* MgMnPt2 in Pmmm: r²SCAN distance from platinum to the furthest atom in its first coordination sphere 2.937 Å
* PtAu5 in C2/m, at 4 GPa: r²SCAN distance from platinum to the furthest atom in its first coordination sphere 2.919 Å, volume change -2.228 %
* VCrPt4 in Pmmm, -3% uniaxial strain along [010]: r²SCAN (remark: doubtful) distance from platinum to the furthest atom in its first coordination sphere 2.929 Å, avg. transverse strain εT 1.292 %
* Nb2PtAl3 in Cmmm, #65, -1% (001) biaxial strain: r²SCAN distance from platinum to the furthest atom in its first coordination sphere 2.964 Å, out-of-plane strain normal to (001) 0.947 %
* Pt2SSe3 in Cm, #8, under an applied pressure of 4 GPa: r2SCAN+D3(BJ) distance from platinum to the furthest atom in its first coordination sphere 2.508 Å, volume change -9.042 %
* Nb4Mo3Pt in Pmmm, +1.5% biaxial strain in the (001) plane: r²SCAN distance from platinum to the furthest atom in its first coordination sphere 3.309 Å, out-of-plane strain normal to (001) -1.550 %
* RhPt5 in Cmmm, #65, -1.5% (010) biaxial strain: r²SCAN distance from platinum to the furthest atom in its first coordination sphere 2.809 Å, out-of-plane strain normal to (010) 1.955 %
* PtPd2 in Cmcm, #63, under uniaxial strain of -4.5% in the [001] direction: r²SCAN distance from platinum to the furthest atom in its first coordination sphere 2.878 Å, avg. transverse strain εT 2.255 %
* PtNiGeSi in Pmm2, #25, under an applied pressure of 7.5 GPa: r²SCAN distance from platinum to the furthest atom in its first coordination sphere 2.814 Å, volume change -4.320 %
* Pt4Si3Ge in Pm, #6, under uniaxial strain of -3% in the [001] direction: r²SCAN distance from platinum to the furthest atom in its first coordination sphere 3.023 Å, avg. transverse strain εT 1.082 %
* TaPt2 in Cmcm: PBEsol distance from platinum to the furthest atom in its first coordination sphere 3.117 Å
* ZrSc2Pt3Pd3In3 in Imm2: r²SCAN distance from platinum to the furthest atom in its first coordination sphere 2.857 Å
* TaPt5 in C2/m, -3% biaxial strain in the (001) plane: r²SCAN distance from platinum to the furthest atom in its first coordination sphere 2.964 Å, out-of-plane strain normal to (001) 4.056 %
* B19 VPt, under uniaxial strain of +0.8% in the [010] direction: r²SCAN distance from platinum to the furthest atom in its first coordination sphere 2.785 Å, avg. transverse strain εT -0.168 %
* Pt4AgTiCu4 in Pmmm, #47, -1.5% (100) biaxial strain: r²SCAN distance from platinum to the furthest atom in its first coordination sphere 2.880 Å, out-of-plane strain normal to (100) 2.055 %
* CoPtCu10 in C2/m, #12, under an applied pressure of 1.5 GPa: r²SCAN distance from platinum to the furthest atom in its first coordination sphere 2.587 Å, volume change -0.854 %